* Ni2Si3 (space group P6_3/mmc): DFT-r2SCAN shear modulus 72 GPa, Young's modulus 189 GPa
* Ti4CO5 (space group C2/m): r2SCAN+rVV10 shear modulus 87 GPa, Young's modulus 221 GPa
* LiYMo2O8 (space group P-1): DFT-r2SCAN shear modulus 27 GPa, Young's modulus 68 GPa
* CaCu4In (space group F-43m): DFT-r2SCAN shear modulus 43 GPa, Young's modulus 112 GPa
* Cs2ZrO3 (space group Cmcm): DFT-r2SCAN shear modulus 20 GPa, Young's modulus 52 GPa
* Th3N4 (space group R-3m): DFT-r2SCAN shear modulus 52 GPa, Young's modulus 140 GPa
* Sr3MgPd (space group Cm): DFT-r2SCAN shear modulus 7 GPa, Young's modulus 19 GPa
* antiperovskite Yb3SnO (space group Pm-3m): DFT-r2SCAN shear modulus 53 GPa, Young's modulus 126 GPa
* Ba8Bi4O3 (space group C2): r2SCAN+rVV10 shear modulus 11 GPa, Young's modulus 28 GPa
* TlV3O8 (space group P2_1/m): DFT-r2SCAN shear modulus 15 GPa, Young's modulus 39 GPa
* MnSiO3 (space group P21/c): r2SCAN+U shear modulus 48 GPa, Young's modulus 121 GPa
* Co3O2(BO3) ludwigite: r2SCAN+U shear modulus 77 GPa, Young's modulus 204 GPa
* Ta4Ni2C (space group Fd-3m): DFT-r2SCAN shear modulus 114 GPa, Young's modulus 297 GPa
* TmNi6Ge6 (space group Immm): DFT-r2SCAN shear modulus 74 GPa, Young's modulus 191 GPa
* Cs4V2O7 (space group C2/m): r2SCAN+U shear modulus 15 GPa, Young's modulus 39 GPa
* Ti5Be3 (space group P4/mmm): DFT-r2SCAN shear modulus 76 GPa, Young's modulus 190 GPa